crystal & space group & functional & remark & highest optical phonon frequency at Γ [cm⁻¹] \\
\hline
GeMoSi3W & Amm2, #38 & SevenNet-0 (machine-learned potential) & without LO-TO splitting & 339 \\